Computed values

Compound	Symmetry	Case	Method	Remark	Mean radial shift ⟨Δr⟩ of the defect's first neighbours (negative if inward) [Å]	Maximum host-atom displacement Δr_max [Å]
AgFeC2O6	R-3	neutral C monovacancy (V_{C}), 30-site supercell	PBE	not the ground state	0.353	0.468
gallium antimonide-I	-	neutral Sb monovacancy (V_{Sb}), 32-site supercell	PBE	-	-0.154	0.662
MgS (magnesium sulphide)	P3m1	neutral Mg monovacancy (V_{Mg}) (site 3 of 8), 64-site supercell	r²SCAN	-	0.223	0.321
Mg2GeSiN4	Pc	neutral Ge-on-Si antisite, 32-atom cell	PBE	-	0.102	0.112
SnSi5C6	P3m1	neutral Sn monovacancy (V_{Sn}), 48-site supercell	LDA	-	-0.047	0.162
SnSiGe2	R3m	neutral Si-on-Ge antisite (Si_{Ge}) (next to 3 Si and 1 Sn), 28-site supercell	PBEsol	-	-0.042	0.043
wurtzite SiGe	P6_3mc	neutral Ge-on-Si antisite (Ge_{Si}), 36-site supercell	r²SCAN	-	0.038	0.042
Hf3ZrC4	R-3m	neutral Hf monovacancy (V_{Hf}) (site 1 of 2), 32-site supercell	PBE	-	0.091	0.094
Ga6PAs3Sb2	P1	neutral Ga monovacancy (V_{Ga}) (next to 1 As, 2 P and 1 Sb), 24-site supercell	PBE	-	-0.164	0.504
TiTaC	Imma	neutral C vacancy (next to 2 Ta and 4 Ti), 24-atom cell	PBEsol	-	0.020	0.069
FeCo2Ni	I-4m2	neutral Fe vacancy, 32-atom cell	PBEsol	doubtful	-0.036	0.060
InGaBP3	P3m1	neutral B vacancy, 24-atom cell	PBEsol	-	-0.587	0.587
Al2AsSb	Cm	neutral As monovacancy (V_{As}) (site 1 of 2), 32-site supercell	PBE	-	-0.186	0.893
TiSi (titanium monosilicide)	Cmmm	neutral Si-on-Ti antisite (Si_{Ti}), 32-site supercell	PBEsol	-	-0.026	0.211
Ti3MoSi8	C222	neutral Ti vacancy (site 2 of 2), 36-atom cell	PBEsol	-	-0.054	0.160
C4Si	R-3m	neutral Si monovacancy (V_{Si}), 70-site supercell	r²SCAN	-	-0.083	0.200